r2SCAN run on orthorhombic In2Au4BiSb [No. 38], uniaxially strained by -1.6% along [010] finished: longest distance from In to its first shell of neighbours = 3.209 Å, mean transverse strain = 0.599 %
r2SCAN run on IrIn2 [Fddd], -1.5% biaxial strain in the (001) plane finished: longest distance from In to its first shell of neighbours = 3.134 Å, strain normal to the (001) plane = 1.219 %
HSE06 run on In2Ga2BAs5 [Cm], +1% uniaxial strain along [100] finished: longest distance from In to its first shell of neighbours = 2.651 Å, mean transverse strain = -0.173 %
r2SCAN run on brownmillerite Sr2In2O5 [Ima2], +1.6% biaxial strain in the (100) plane finished: longest distance from In to its first shell of neighbours = 2.247 Å, strain normal to the (100) plane = -1.607 %
r2SCAN run on orthorhombic In2SnGeGa2Se6 [No. 38] finished: longest distance from In to its first shell of neighbours = 3.205 Å
r2SCAN run on monoclinic Ta3Ir2PdGaAlIn [No. 6], uniaxially strained by +1.5% along [001] finished: longest distance from In to its first shell of neighbours = 3.037 Å, mean transverse strain = -0.489 %
r2SCAN run on Mg2In4AlZnSn4 [I222], -0.5% biaxial strain in the (010) plane finished: longest distance from In to its first shell of neighbours = 3.331 Å, strain normal to the (010) plane = 0.291 %
HSE06 run on monoclinic In2HfSiO7 [No. 8], uniaxially strained by +1.6% along [001] finished: longest distance from In to its first shell of neighbours = 2.519 Å, mean transverse strain = -0.504 %